PBEsol on HSE06 geometries predicts that the Li<sub>Ga</sub>–Vac<sub>N</sub> pair in alpha-gallium(III) nitride (charge 0, spin 1/2, about Cs symmetry, nucleus: Ga with 4 N at 1.94 to 1.97 Å, 3.08 Å from the atom with the most spin, mean of 2 alike) (remark: this charge is never the stable one; rough, as it's sensitive to the k-mesh; the isotropic part lacks core polarization) has a ⁶⁹Ga isotropic hyperfine coupling of 36.4 MHz and an axial hyperfine coupling constant b of ⁶⁹Ga (with A∥ = a + 2b) of 1.61 MHz. r²SCAN on HSE06 geometries gives Ir on Ga's site in zinc-blende GaAs in F-43m (charge +1, spin 1/2, about C3v symmetry, nucleus: Ga with 4 As at 2.45 to 2.46 Å, 7.97 Å from the atom with the most spin, mean of 3 alike) (remark: sensitive to the k-mesh; rough, as it's sensitive to the k-mesh; the isotropic part lacks core polarization; in a test radical the isotropic part was over 25% off the all-electron value) a ⁶⁹Ga isotropic hyperfine coupling of 25.8 MHz and an axial hyperfine coupling constant b of ⁶⁹Ga (with A∥ = a + 2b) of 1.33 MHz.